Computed values

| formula | symmetry | method | electronic permittivity | ionic permittivity | refractive index | birefringence | reflectance below the gap | electronic polarisability [Å³ per formula unit] |
|---|---|---|---|---|---|---|---|---|
| BiGaO3 | Cm, No. 8 | DFT (r2SCAN) | 5.07 | 30.7 | 2.25 | 0.213 | 0.148 | 8.96 |